1. Mo substituting for Ni at the Σ9 (221)[1-10] symmetric tilt grain boundary in CsCl-type NiAl, 1.35 solute atoms per nm²: r2SCAN meta-GGA (remark: a lower structure may exist) closest Mo-Ni approach 2.55 Å, closest Mo-Al approach 2.56 Å, Bader partial charge on the Mo solute -1.96 e, grain boundary expansion relative to the clean boundary, measured along the boundary normal 0.07 Å